{"compound": "ZrGa2-type Al₂Ti", "system": "ε = +2.25% along [001], all other strain components zero", "method": "GGA-PBE", "density of electronic states g(E) within roughly 0.2 eV on either side of the Fermi level [states/eV per atom]": 0.445, "strain energy [meV per atom]": 4.557, "σ (uniaxial, tension positive) [GPa]": 3.994}
{"compound": "SnCdCs₂Br₅Cl", "space_group": "Amm2", "method": "GGA-PBEsol", "a-axis lattice constant [Å]": 5.691, "lattice parameter b [Å]": 11.22, "length of lattice vector c [Å]": 10.93, "D_calc [g cm⁻³]": 4.436, "mean NN distance [Å]": 2.951, "shortest bond length from Cl to its first coordination sphere [Å]": 2.587}